DFT results

According to r²SCAN, the O 1s core level of Ba3O5Ti (I4/mcm) (reference: IrO2, in space group 136) has a binding energy relative to the valence band maximum of 528.48 eV, a core-level shift (CLS) of -1.52 eV, a core-level shift excluding final-state screening of -2.85 eV and a final-state part of the XPS binding energy shift of 1.33 eV.
According to HSE06, the Be 1s core level of zinc-blende beryllium sulfide has a binding energy relative to the valence band maximum of 111.23 eV.
According to r²SCAN, the Cu 2p core level of CuAl3P2Se2 (P-4m2) (reference: copper, in space group 225) has a binding energy relative to the valence band maximum of 932.23 eV, a core-level shift (CLS) of -0.47 eV, a core-level shift excluding final-state screening of -1.70 eV and a final-state part of the XPS binding energy shift of 1.23 eV.
At the HSE06 level, the Al 2p3/2 core level of normal spinel magnesium aluminate shows a binding energy relative to the valence band maximum of 70.56 eV.
According to r²SCAN, the S 2p core level of S2Sc2Se (Immm) (reference: 2H-TaS2, in space group 194) has a binding energy relative to the valence band maximum of 160.38 eV, a core-level shift (CLS) of -0.43 eV, a core-level shift excluding final-state screening of -1.01 eV and a final-state part of the XPS binding energy shift of 0.58 eV.
According to r²SCAN, the Si 2p core level of Ag3P6Si3Sn2 (I-43m) (reference: silicon, in space group 227) has a binding energy relative to the valence band maximum of 100.75 eV, a core-level shift (CLS) of 1.96 eV, a core-level shift excluding final-state screening of 1.97 eV and a final-state part of the XPS binding energy shift of -0.01 eV.
At the HSE06 level, the O 1s core level of tantalum oxyphosphate (Pnma) shows a binding energy relative to the valence band maximum of 527.74 eV.
At the HSE06 level, the Ga 2p3/2 core level of luzonite-type In0.75Ga0.25As (P-43m) shows a binding energy relative to the valence band maximum of 1113.77 eV.